First-principles data

PET-OMat-S (machine-learned potential) run on monoclinic Hf2Co4Ga3 (#12) finished: VRH shear modulus G = 62.77 GPa, polycrystalline Young's modulus (Hill) = 164.2 GPa, polycrystalline Poisson's ratio ν (Hill average) = 0.308, longitudinal acoustic velocity (polycrystalline average) = 4.654 km/s, transverse wave speed cT in a polycrystalline solid = 2.450 km/s, θD from the mean sound velocity = 337.2 K
MACE-MPA-0 (machine-learned potential) run on rhombohedral Sr2IrZn (#160) finished: lowest zone-centre optic mode frequency (negative when imaginary) = 76.02 cm^-1
BLYP run on tetragonal ZrTa2Ir9 (#123) finished: DOS within ~0.4 eV of EF = 0.496 states/eV per atom
HSE06 run on monoclinic ordered Ga0.75Al0.25P0.5Sb0.5 (#6) finished: calculated VBM–CBM gap = 0.61 eV